Computed values

Formula; Space group; Case; Method; Remark; Result
Al/Ru-terminated RuAl(110) with one Al atom 2.1 Å below the surface replaced by Hf; -; -; BEEF-vdW on rescaled rev-vdW-DF2 geometries; the same calculation in rev-vdW-DF2 missed its lab check on pure metals; "substitution energy (Hf taken from solid Hf, Al returned to solid Al) -0.42 eV; segregation energy (from the like site 4.2 Å deep, negative if this site is favored) -0.09 eV"
single Cl adatom on clean GaAs(110); -; -; rev-vdW-DF2; not checked against measurements; adsorption energy from the free atom (negative if bound) -2.673 eV
Si-I; -; substitutional Tc dopant (Tc_Si), net spin 2 μB at charge +1 and 1 μB at charge 0; HISS; such barriers missed their lab check, and real ones can be far lower; "classical capture barrier from the configuration-coordinate curves (electron capture at charge +1) 2.46 eV; classical capture barrier from the configuration-coordinate curves (hole capture at charge 0) 0.11 eV; Marcus capture barrier (hole capture at charge 0) 0.09 eV"
HfZrO4; #7; Al–W complex (Al_Hf–W_Hf), polar orthorhombic phase, Hf and Zr in alternate (001) planes, charge 0, spin 1/2, about C1 symmetry, nucleus: Zr with 7 O at 2.01 to 2.35 Å, 3.46 Å from the atom with the most spin; DD-PBE0 on HSE06 geometries; "hardly checked against measurements for such a metal; the isotropic part lacks core polarization"; axial ⁹¹Zr hyperfine coupling b (A∥ = a + 2b) 0.43 MHz
amorphous mixed oxide of indium, gallium and zinc in the atomic proportions 1:3:6; -; "O atom (bonded to 4 Zn; 2.77 Å from the defect) at an O vacancy with one H 2.9 Å away (charge -1; as H on metal; the missing O was bonded to 1 Ga and 3 Zn; the metals nearest to the vacant site are Zn at 1.7 Å, Ga at 1.7 Å, Zn at 1.7 Å, Zn at 2.6 Å and Zn at 2.9 Å)"; HSE06 on r2SCAN geometries; "such values missed their lab check; a learned potential made the glass; metals trap two of the electrons, and in HSE06 such forms are almost never as stable as charge +1"; quadrupole coupling C_Q of ¹⁷O -2.68 MHz
the aqueous conversion of [Co(C2H3O2)2(H2O)4]⁺ (octahedral, singlet, ligand bound by 2 carboxyl O) to [Co(C2H3O2)2(H2O)3]⁺ (octahedral, singlet, ligand bound by 3 carboxyl O); -; "balanced by liquid water; ligand, in any protonation state: acetate"; LC-ωPBE-D3(BJ)/SMD//B3LYP-D4 with no outer waters; not checked against measurements; standard Gibbs energy change at 25 °C 2.0 kJ/mol
cubic MgO; #225; F–Sc complex (F_O–Sc_Mg), charge 0, spin 1, about Cs symmetry, nucleus: O with 6 Mg at 2.10 to 2.14 Å, 3.59 Å from the atom with the most spin, mean of 2 alike; HSE; the ground state is unsure; net p spin on the atom (in its PAW sphere) 0.008 electrons
the reaction SiH3N(CH3)2* → N(CH3)2* + SiH3* on Si-terminated tetragonal MoSi2(112) precovered with 8.1 CO per nm²; -; 1.24 nm² cell; harmonic transition-state theory on RPBE//rev-vdW-DF2; "the surface itself rearranges; the layer rearranges into a lower form than its reference; the layer has a lower arrangement that the search missed; counts from the reactant's rearranged layer; the top may be too high, as its layer is in a higher form than the reactant's; may include a further rebuilding of the surface; may be too fast, as any rise to the separated fragments isn't counted; the reactant is unbound in this method, so this means little"; "log10 of the forward rate constant in s⁻¹ (200 °C) -28.3; log10 of the forward rate constant in s⁻¹ (300 °C) -21.6; log10 of the forward rate constant in s⁻¹ (400 °C) -16.8"
a free-standing (-111) film of 6 cation layers cut from monoclinic (P21/c) ZrO2; -; with 2 H2O taken up on each face, doped with 1 Sr for Zr and 1 O vacancy per 44 Å² cell, dopants in the outermost cation layer; LDA on r2SCAN+rVV10 geometries; "not checked against measurements; includes a lasting rearrangement of the host; sensitive to the arrangement of H"; change on doping in the vacuum-level step (face near the dopants minus far face) -0.83 eV
cubic W; #229; N_i at the ⟨100⟩ edge dislocation, Burgers vector ⟨100⟩, line along ⟨011⟩, glide plane (011), one defect per 8.9 Å of line; GGA-PBEsol; the same calculation in r2SCAN missed its lab check; binding energy to the dislocation (positive if they attract) 3.20 eV
amorphous In-Zn mixed oxide with a molar In-to-Zn ratio of 1:1; -; "Zn atom (neighbours O at 1.98, 1.99 and 2.01 Å; H at 1.61 Å; nearest metal Zn at 2.92 Å; 1.61 Å from the defect) at interstitial H (charge -1; as H on metal; nearest metals Zn at 1.6 Å, In at 2.0 Å, In at 2.7 Å, Zn at 2.7 Å and Zn at 2.8 Å)"; HSE06 on r2SCAN geometries; "such values missed their lab check; a learned potential made the glass; usually not the lowest form at this charge; includes a lasting rearrangement of the glass"; "quadrupole coupling C_Q of ⁶⁷Zn -13.7 MHz; field-gradient asymmetry η 0.69"
amorphous In-Ga mixed oxide with a molar In-to-Ga ratio of 2:1; -; "O atom (bonded to 3 In; 3.88 Å from the defect) at interstitial H (charge +1; as a hydroxyl; nearest metals In at 2.5 Å, In at 2.5 Å, In at 2.6 Å, In at 2.9 Å and Ga at 3.0 Å)"; HSE06 on r2SCAN geometries; "such values missed their lab check; a learned potential made the glass"; quadrupole coupling C_Q of ¹⁷O 4.65 MHz
single Cu adatom on Al(111) with 0.25 ML Zr substituted into the top layer; -; -; r2SCAN+rVV10; the added element's arrangement is assumed; "distance to the nearest Al atom (at the easiest hop's saddle) 2.37 Å; height above the clean surface's outermost atom (at the easiest hop's saddle) 1.68 Å; magnitude of its Hirshfeld spin moment (at the easiest hop's saddle) 0.00 μB"
an extra Cl atom in amorphous Ti42Si8N50; -; in one cell, at the highest saddle of the easiest endless path, with nearby atoms Ti 2.24, Ti 2.37, Si 2.44, Ti 2.47, N 2.57 Å away, without zero-point energy; RPBE on rescaled r2SCAN geometries; "not checked against measurements; a most stable site has a host atom moved to another place, and a lower one may have been missed; for H in metallic glasses such barriers are mostly above the measured ones; a learned potential made the glass"; activation energy of diffusion 3.65 eV
bond scission in adsorbed CH2NH2 yielding CHNH2* + H* on the Ni/Si termination of NiSi(010) (Miller indices for b < a < c); -; -; harmonic transition-state theory on rev-vdW-DF2; this method missed its lab check on barriers; "log10 of the forward rate constant in s⁻¹ (200 °C) 0.3; log10 of the forward rate constant in s⁻¹ (300 °C) 2.7; log10 of the forward rate constant in s⁻¹ (400 °C) 4.4; log10 of the backward rate constant in s⁻¹ (300 °C, per site at unit coverages) 4.4"
diamond-cubic Ge; -; Bi–Bi complex (Bi_Ge–Bi_Ge), in its lowest form at each charge; HSE; -; "relaxation volume (charge 0) 31.2 Å³; slope of the formation energy with tensile biaxial strain in the (001) plane (charge 0) -184 meV/%; slope of the formation energy with tensile strain under uniaxial stress along [110] (charge 0, minimum over orientations) -100 meV/%; slope of the formation energy with tensile strain under uniaxial stress along [110] (charge 0, maximum over orientations) -80 meV/%"